PBEsol on HSE06 geometries run on SiO2 on 4H-SiC(0001) and (000-1), interstitial H (charge 0; spin moment 1 μB; 0.3 Å into the amorphous SiO2 from the interface at the C face (000-1) of 4H-SiC; nearest its centre are H at 0.0 Å, C at 1.1 Å and O at 2.2 Å) in a stack (remark: atoms' shifts narrowly missed their lab check; one small model of the interface) finished: initial-state C 1s binding-energy shift caused by the defect (one atom 1.1 Å from the defect's centre) = -0.50 eV, initial-state O 1s binding-energy shift caused by the defect (one atom 2.2 Å from the defect's centre) = 0.06 eV, initial-state O 1s binding-energy shift caused by the defect (one atom 2.3 Å from the defect's centre) = 0.07 eV, initial-state Si 2p binding-energy shift caused by the defect (one atom 2.4 Å from the defect's centre, the 3rd highest in value of 3 sorts there) = -0.28 eV, initial-state Si 2p binding-energy shift caused by the defect (mean over 2 atoms 2.4 Å from the defect's centre, the 2nd highest in value of 3 sorts there) = -0.18 eV, initial-state Si 2p binding-energy shift caused by the defect (one atom 2.4 Å from the defect's centre, the highest in value of 3 sorts there) = 0.08 eV